Computed values

- Y3Pd3Al2 [P63/mcm]: r2SCAN unscreened plasma energy of free electrons 3.23 eV, least unscreened plasma energy over polarisations 2.48 eV, lowest plasmon 13.40 eV, plasmonic quality −ε1/ε2 at 633 nm 0.23, sunlight absorbed by an opaque piece 42 %, daylight through a 10 nm film 31 %